{"formula": "(100)-oriented monoclinic W₂MoSi₆ surface", "sg": "C2/m", "case": "3.9 Å thick film", "xc": "GGA-PBEsol", "surface energy [J/m²]": 2.51}
{"formula": "orthorhombic ThMnSe₃", "sg": "Cmcm", "case": "point defect P_{Se} (5-fold site), 5.56% P-doped", "xc": "GGA-PBEsol", "remark": "not the ground state", "lattice constant a [Å]": 3.982, "lattice constant b [Å]": 12.02, "lattice constant c [Å]": 9.230, "mean distance from the doped site to its 5 nearest neighbours [Å]": 2.725, "change in volume per atom [%]": -2.743}
{"formula": "monoclinic LiAgNb₂Te₆", "sg": "C2/m", "xc": "PET-OMat-S (machine-learned potential)", "bulk modulus [GPa]": 45}
{"formula": "(010)-oriented orthorhombic WZrSi₂ surface", "sg": "Pmc2₁", "case": "10.0 Å thick film", "xc": "optB88-vdW", "remark": "doubtful: it includes the strain energy of another functional's geometry", "surface energy [J/m²]": 1.92}
{"formula": "hexagonal SrPtAs", "sg": "P6₃/mmc", "xc": "DFT-LDA", "remark": "doubtful", "density of states within about 0.4 eV of the Fermi level [states/eV per atom]": 0.540}
{"formula": "Ag3CrO4Cl", "sg": "P4/nmm", "xc": "PBE+D2", "remark": "doubtful: it includes the strain energy of another functional's geometry", "formation energy [eV per atom]": -0.94}
{"formula": "ordered Ba₀.₈Sr₀.₂", "case": "film with its surfaces parallel to the (100) planes, film thickness ~11 Å, {210}-oriented with respect to the parent cubic axes", "xc": "PW91", "density of states within about 0.2 eV of the Fermi level [states/eV per atom]": 1.348}
{"formula": "cubic ordered SrSe₀.₂₅S₀.₇₅", "sg": "Pm-3m", "xc": "SevenNet-l3i5+D3(BJ) (machine-learned potential)", "bulk modulus [GPa]": 50}
{"formula": "rhombohedral SnBiInTe₄", "sg": "R3m", "case": "2D sheet, N = 2 layers", "xc": "r2SCAN meta-GGA", "remark": "doubtful", "ionization energy [eV]": 4.68}
{"formula": "trigonal VS₂", "sg": "P-3m1", "case": "2D sheet, N = 3 layers", "xc": "PBE+D3(BJ)", "cleavage energy [J/m²]": 0.64}
{"formula": "(010)-oriented orthorhombic HfPdSi surface", "sg": "Pnma", "case": "7.7 Å thick film", "xc": "AM05", "work function [eV]": 4.07}
{"formula": "(0001)-oriented trigonal Rh₃Si₂ surface", "sg": "P-3m1", "case": "10.1 Å thick film", "xc": "GGA-PBEsol", "surface energy [J/m²]": 1.90}
{"formula": "Fe4Ni", "sg": "I4/mmm", "xc": "GGA-PBE", "volume [Å³ per atom]": 11.7}
{"formula": "rhombohedral ordered PbTe₀.₅S₀.₅", "sg": "R-3m", "case": "neutral point defect Oᵢ, calculated in a cell of 28 atoms", "xc": "r2SCAN meta-GGA", "largest shift of a host atom [Å]": 0.628}
{"formula": "trigonal Hf₃Mo₂WC₃N₃", "sg": "P31m", "xc": "GGA-PBE", "density of states within about 0.4 eV of the Fermi level [states/eV per atom]": 0.368}
{"formula": "MnP-type PdSi", "sg": "Pnma", "case": "(100) surface, 11.1 Å film", "xc": "rev-vdW-DF2", "remark": "doubtful: it includes the strain energy of another functional's geometry", "surface energy [J/m²]": 1.78}
{"formula": "monoclinic ordered WSe₀.₂₅Te₁.₇₅", "sg": "Cm", "case": "neutral point defect Se_{Te} (site 3 of 7), calculated in a cell of 24 atoms", "xc": "HSE06 hybrid DFT", "remark": "doubtful: the step to a band edge, which was taken from another method's bands, may not hold here", "calculated widest gap near the Fermi level [eV]": 1.212, "calculated gap between filled and empty levels [eV]": 1.212}
{"formula": "elpasolite Rb₂NaScF₆", "xc": "r2SCAN meta-GGA", "remark": "doubtful: it includes the strain energy of another functional's geometry", "formation energy [eV per atom]": -3.59}
{"formula": "(11-20)-oriented trigonal InAlNSb surface", "sg": "P3m1", "case": "3.9 Å thick film", "xc": "PET-OMAD-S (machine-learned potential)", "surface energy [J/m²]": 0.23}
{"formula": "inverse spinel MgGa₂O₄", "sg": "Imma", "case": "neutral point defect Hᵢ, supercell size: 28 atoms, reference: pure elements", "xc": "MACE-MPA-0 (machine-learned potential)", "formation energy [eV]": 0.92}
{"formula": "diamond cubic Si", "sg": "Fd-3m", "case": "neutral H interstitial, 32-atom cell, from the pure elements", "xc": "GGA-PBEsol", "formation energy [eV]": 1.40}
{"formula": "(11-20)-oriented trigonal CuSi₂P₃ surface", "sg": "P3m1", "case": "3.8 Å thick film", "xc": "GGA-PBE", "electron affinity [eV]": 4.50}
{"formula": "B2 CoFe", "sg": "Pm-3m", "case": "(110) surface, 12.1 Å film", "xc": "GGA-PBEsol", "work function [eV]": 4.92}
{"formula": "CaSnO3", "sg": "R-3", "case": "(0001) surface, 20.3 Å film", "xc": "rigid-ion Morse (force field)", "surface energy [J/m²]": 1.00}
{"formula": "rhombohedral ordered InTe₀.₅Se₀.₅", "sg": "R3m", "xc": "DFT-LDA", "lowest optical phonon at the zone centre (negative if imaginary) [cm⁻¹]": 36.36}
{"formula": "(100)-oriented monoclinic InGaO₃ surface", "case": "12.7 Å thick film", "xc": "HSE06@PBE", "remark": "doubtful: differences from other cells or methods may come from unequal k-meshes, smearings or other settings", "calculated smallest direct gap [eV]": 3.389, "experimental value": "bulk InGaO3 (β-Ga2O3 type, C2/m): band gap = 3.3 eV (approximate)"}
{"formula": "(10-11)-oriented T2-MgAl₂C₂ surface", "case": "10.5 Å thick film", "xc": "PW91", "remark": "doubtful: it includes the strain energy of another functional's geometry", "surface energy [J/m²]": 1.47}
{"formula": "(100)-oriented CrB-type YGe surface", "case": "8.6 Å thick film", "xc": "GGA-PBEsol", "density of states within about 0.2 eV of the Fermi level [states/eV per atom]": 0.913}
{"formula": "MgZn3S3Se", "sg": "Cm", "xc": "PET-MAD-S 1.6 (machine-learned potential)", "formation energy [eV per atom]": -1.12}
{"formula": "tetragonal GeO₂", "case": "point defect Al_{Ge}, 1 out of 8", "xc": "GGA-PBEsol", "remark": "doubtful: it includes the strain energy of another functional's geometry", "substitution energy [eV]": -2.29}
{"formula": "GeSb₂Te₄", "case": "point defect Si_{Sb} (site 2 of 2) in a sheet, 25% Si-doped", "xc": "r2SCAN+rVV10", "remark": "doubtful", "work function [eV]": 4.74}
{"formula": "monoclinic TaSnSe₄", "sg": "P2/m", "xc": "DFT-LDA", "volume [Å³ per atom]": 23.6}